{"formula": "NaCr2S4 (11-1) surface", "sg": "P2/m", "xc": "r2SCAN", "work function [eV]": 5.21}
{"formula": "Pr4Mg5Ge6 (130) surface", "sg": "Cmc2_1", "xc": "r2SCAN", "work function [eV]": 3.02}
{"formula": "SrAu2Cd5 (103) surface", "sg": "Immm", "xc": "r2SCAN", "work function [eV]": 3.70}
{"formula": "Mn5Co6Ge (11-20) surface", "sg": "P-3m1", "xc": "r2SCAN", "work function [eV]": 4.39}
{"formula": "LaIrO5 (110) surface", "sg": "P-1", "xc": "r2SCAN", "work function [eV]": 6.61}
{"formula": "fluorite-type AuIn2 (100) surface", "xc": "r2SCAN", "work function [eV]": 4.35}
{"formula": "Th2Cu2Sn (111) surface", "sg": "P4/mbm", "xc": "r²SCAN+rVV10", "work function [eV]": 3.43}
{"formula": "Ta6AlSb (111) surface", "sg": "Pm-3", "xc": "PBEsol", "work function [eV]": 3.91}
{"formula": "Zr2IrAl3 (11-20) surface", "sg": "R-3m", "xc": "r2SCAN", "work function [eV]": 4.17}
{"formula": "dicobalt carbide (111) surface", "sg": "Pnnm", "xc": "r2SCAN", "work function [eV]": 4.97}
{"formula": "D019 Fe3Ge (21-30) surface", "sg": "P6_3/mmc", "xc": "r2SCAN", "work function [eV]": 4.35}
{"formula": "Cu2Te3 (113) surface", "sg": "C2/m", "xc": "r²SCAN+rVV10", "work function [eV]": 4.97}
{"formula": "YPtCu (001) surface", "sg": "Cmcm", "xc": "r2SCAN", "work function [eV]": 3.83}
{"formula": "Fe8Co2Ga (11-1) surface", "sg": "C2/m", "xc": "r2SCAN", "work function [eV]": 3.86}
{"formula": "CuAsTe", "sg": "Pbcn", "case": "(101) surface", "xc": "r2SCAN", "work function [eV]": 4.91}
{"formula": "LiNb2O5 (023) surface", "sg": "Cmcm", "xc": "r2SCAN", "work function [eV]": 3.24}